In experiments on YNbO4 (C2/c), the density is 5.57 g/cm³ (β-fergusonite, calculated from cell). r2SCAN gives fergusonite yttrium niobate a mass per unit volume of 5.53 g/cc, an energy above the lowest-energy combination of other phases of -113 meV atom⁻¹ and an atomisation energy per atom of 7.12 eV per atom.
PBEsol gives the tungsten boride W4B3 (space group Imm2) a mass per unit volume of 16.08 g/cc, an energy above the lowest-energy combination of other phases of 21 meV atom⁻¹ and a density of states at the Fermi level of 0.31 per eV per atom.